* Ag₂In₂Se₃S (space group No. 6): r²SCAN density 5.392 g/cm³, mean distance to the nearest neighbour 2.511 Å, lattice constant a 5.971 Å, lattice constant b 4.305 Å, lattice constant c 8.559 Å, β of the conventional cell 90.12 °
* InHAt2 (space group P63/mmc): rVV10 density 7.647 g/cm³, mean distance to the nearest neighbour 2.895 Å, lattice constant a 3.783 Å, lattice constant c 18.78 Å, mean distance from the In site to its 3 nearest neighbours 2.184 Å
* InGa₅P₄As₂ (space group No. 156): r²SCAN density 4.649 g/cm³, mean distance to the nearest neighbour 2.399 Å, lattice constant a 3.951 Å, lattice constant c 19.48 Å, mean distance from the Ga site to its 4 nearest neighbours 2.404 Å
* cesium rubidium palladium chloride (CsRbPdCl₄) (space group No. 47): HSE06 density 3.047 g/cm³, mean distance to the nearest neighbour 2.653 Å, lattice constant a 4.534 Å, lattice constant b 7.299 Å, lattice constant c 7.685 Å, mean distance from the Cl site to its first shell of neighbours 2.313 Å